First-principles data

Al2ScSi (I-4m2), (100) face, 3.9 Å thin film by HISS => computed band gap 0.00 eV
CoPdPt4 (P4/mmm), (110) face, 7.7 Å thin film by v2-sregTM => magnetic moment 0.51 μB per atom
trigonal lithium niobate, lithium-site bismuth (BiLi), 1 of 8 replaced by DFT-r2SCAN (remark: doubtful: the moment doesn't fit the electron count, so bands are partly filled on this k-mesh) => computed widest gap near the Fermi level 2.651 eV, computed gap between filled and empty levels 0.000 eV; vs lab value: undoped LiNbO3 (R3c): optical gap = 3.7 eV (single crystal)
ordered Ga0.5Al0.5As (P-3m1), (11-20) face, 11.2 Å thin film by DFT-PBEsol => density of states within about 0.2 eV of the Fermi level 0.311 states/eV per atom
Br3CdIn (Pnma), (010) face, 8.1 Å thin film by DFT-PBEsol => ionization energy 6.01 eV
FeNa2O4Tl (P2/m), thallium-site aluminum (AlTl), 1 of 4 replaced by DFT-HSE06 => computed widest gap near the Fermi level 2.916 eV, computed gap between filled and empty levels 2.916 eV, net spin moment of the cell 0.000 μB, largest spin moment on one atom 4.180 μB
Ge4Pd3Ru (Pm) by PET-MAD-S 1.6 (machine-learned potential) => formation energy -0.38 eV per atom
NiPt (C2/m), neutral vacant nickel site (VNi) (next to 4 Ni and 8 Pt), 32-atom supercell by DFT-PBEsol (remark: doubtful: it relaxed to a cell whose proportions differ from the given one's by over 8%) => density of states within about 0.4 eV of the Fermi level 1.512 states/eV per atom, spin polarisation near the Fermi level -36.00 %, net spin moment of the cell 13.99 μB, largest spin moment on one atom 0.793 μB